{"compound": "amorphous InGaZnO4 with 6.9×10¹⁴ OH/cm²", "system": "reaction O-H* + Ru(EtCp)2 → O-Ru(EtCp)* + EtCpH (Ru(EtCp)2 = bis(ethylcyclopentadienyl)ruthenium) at a full inhibitor layer of (dimethylamino)trimethylsilane (bound by SiMe3(NMe2) + H* → SiC3H9* + C2H7N; 3.4 per nm²), 1.16 nm² supercell", "method": "rev-vdW-DF2//r²SCAN+rVV10", "remark": "not checked against measurements; crowded by its periodic images; from a constrained structure, not a true saddle; one patch of a glass that a learned potential made; the slab has a lower form", "activation barrier relative to the adsorbed state [eV]": 5.20}
{"compound": "gas-phase reaction SeMeEt → SeMe + Et", "method": "CCSD(T)//PBE0-D3(BJ)", "bond dissociation energy at 298 K (as an enthalpy) [kJ mol⁻¹]": 257.8}
{"compound": "alpha-Al2O3", "space_group": "R-3c", "system": "Br on O's site, charge +1, atom: O with 4 Al at 1.75 to 2.07 Å, 3.9 Å from the defect", "method": "PBEsol ΔSCF on r²SCAN geometries", "remark": "such values missed their lab check", "ΔE_B(O 1s) relative to the perfect crystal [eV]": 0.75}
{"compound": "the reaction Mo(CH3)Cl* → Mo(CH3)* + Cl* on Mo(110)", "method": "rev-vdW-DF2", "remark": "an earlier saddle may be higher", "Mo–Cl distance in the transition state, breaking bond [angstrom]": 3.36, "ν_imag of the transition state (magnitude, slab frozen) [cm^-1]": 16, "Bader charge on the adsorbate in the transition state (net) [e]": -0.80, "E_ZPE(TS) − E_ZPE(IS) [eV]": -0.02}
{"compound": "(001)-oriented monoclinic HfO2 on amorphous SiO2", "system": "interstitial H (charge -1; 1.3 Å into the amorphous SiO2 from the interface; nearest its centre are H at 0.0 Å, Si at 1.4 Å and O at 2.2 Å) in a stack", "method": "PBEsol on HSE06 geometries", "remark": "atoms' shifts narrowly missed their lab check; one small model of the interface", "defect-induced initial-state O 1s core-level shift for one atom 3.3 Å from the defect center [eV]": -0.28, "initial-state ΔBE(O 1s) due to the defect (single atom, lower ΔBE of 2 site types 3.4 Å from defect center) [eV]": -0.35, "initial-state O 1s BE shift due to the defect for the atom with the higher of 2 distinct values 3.4 Å from its center [eV]": -0.10, "defect-induced initial-state O 1s core-level shift for one atom 3.5 Å from the defect center [eV]": -0.81}
{"compound": "Si-doped polar orthorhombic Hf0.5Zr0.5O2 (Pca2₁) with Si on 6.25% of cation sites", "system": "(001) epitaxial film, biaxial strain of -2%, alloy modelled by one Hf15Zr15Si2O64 SQS, spatially uniform switching by oxygen transit through the metal planes, via Pbcm", "method": "r2SCAN", "remark": "the same calculation in r2SCAN+rVV10 missed its lab check; real films switch at far lower fields", "ideal coercive field from the steepest point of the switching energy profile, forward [MV/cm]": 16.8, "intrinsic coercive field for backward switching, from the steepest slope of the energy path [MV/cm]": 17.0}
{"compound": "amorphous In-Ga oxide (In:Ga = 3:1)", "system": "O atom (bonded to 2 In and 1 Ga; 4.00 Å from the defect) at interstitial H (charge +1; as a hydroxyl; nearest metals In at 2.6 Å, In at 2.6 Å, Ga at 2.8 Å, In at 2.8 Å and In at 3.2 Å)", "method": "r2SCAN", "remark": "such values missed their lab check; a learned potential made the glass; includes a lasting rearrangement of the glass", "C_Q(¹⁷O) [MHz]": 4.05, "EFG asymmetry parameter η": 0.27}
{"compound": "hexagonal gallium mononitride", "space_group": "P6_3mc, no. 186", "system": "γ-line for a rigid shift of 1/3[-12-10] on the (10-10) plane, slip between atomic layers 1.79 Å apart, 3% compression along the plane normal, energies as enthalpies at fixed normal stress", "method": "r2SCAN", "modulus of the Burgers vector for this slip [angstrom]": 3.184}
{"compound": "short-circuited TiC(111)/AlN(0001)/TiC(111) capacitor with a wurtzite film and C-terminated electrodes", "system": "8 cation layers thick, rock-salt TiC strained to match the film, abrupt interfaces, single domain", "method": "PBEsol on r²SCAN+rVV10 geometries", "remark": "the same calculation in HSE06 missed its lab check", "electron injection barrier at the electrode from which the polarization points away [eV]": 1.04, "n-type Schottky barrier with polarisation pointing towards the interface [eV]": 3.46, "p-type Schottky barrier with polarisation pointing away from the interface [eV]": 3.25, "p-type Schottky barrier with polarisation pointing towards the interface [eV]": 0.83}
{"compound": "cubic diamond (carbon)", "system": "oxygen–vacancy pair (OC–VC), net charge -1, electron spin 3/2, roughly Cs local symmetry", "method": "r²SCAN on HSE06 geometries", "remark": "the ground state is unsure", "combined contribution of all carbon atoms to the net spin magnetisation [electrons]": 2.87, "combined contribution of all oxygen atoms to the net spin magnetisation [electrons]": 0.13}
{"compound": "the reaction CH2C(CH2)CHO* → CH2C(CH2)CO* + H* on Ru(10-11)", "method": "RPBE//rev-vdW-DF2", "forward activation barrier from the adsorbed reactant [eV]": 0.44}
{"compound": "hydrogenated amorphous silicon-carbon alloy (a-SiC:H) with 42 at.% H (model composition Si40C44H60)", "system": "reaction Si-CH3 + H2 → Si-H + CH4 of one molecule with one Si-CH3 bond, at one typical 1.88 Å bond of the attacked SiC4 unit, leaving-group C attached to 3 H and 1 Si, its other bonds at 106°, 108° and 120° to this one", "method": "r²SCAN+rVV10", "remark": "the glass is a bond-switching model; other bonds change too", "transition-state ΔZPE with respect to the free molecule and the bare glass [eV]": 0.11}
{"compound": "neutral I atom interacting with a neutral Re atom in vacuum", "system": "lowest-energy state found, separate α and β spatial orbitals", "method": "scalar-relativistic PBE0", "remark": "unlike r2SCAN's", "net number of unpaired spins at a separation of 0.6 Å": 2, "net number of unpaired spins at a separation of 1.6 Å": 4, "net number of unpaired spins at a separation of 2.4 Å": 4}
{"compound": "second transition state in the aqueous oxidation of the Si-Si bond of SiH2(OH)-Si(SiH3)2GeH3 (a cluster model of SiGe) by peracetic acid", "system": "3 further explicit waters, etchant at 1 mol/L, multistep oxidation; at this point: Si-O forms, Si-Si breaks and O-O breaks", "method": "B3LYP-D4/C-PCM", "r(Si–Si_leaving) [angstrom]": 2.429, "imaginary-mode frequency ν_i (magnitude) [cm^-1]": 360}
{"compound": "cubic titanium(III) nitride", "space_group": "Fm-3m, no. 225", "system": "interstitial nickel (Ni_i)", "method": "optB86b-vdW on r²SCAN geometries", "remark": "not checked against measurements", "dissolution energy of Ni, referenced to bulk Ni [eV]": 6.04}
{"compound": "the gas-phase reaction ZnEtCl → ZnHCl + C2H4", "method": "transition-state theory on ωB97M(2)//PBE0-D3(BJ)", "remark": "not checked against measurements", "base-10 logarithm of the high-pressure limiting rate constant (in s⁻¹) at 200 °C": -11.7, "base-10 logarithm of the high-pressure limiting rate constant (in s⁻¹) at 300 °C": -7.4, "base-10 logarithm of the high-pressure limiting rate constant (in s⁻¹) at 400 °C": -4.3}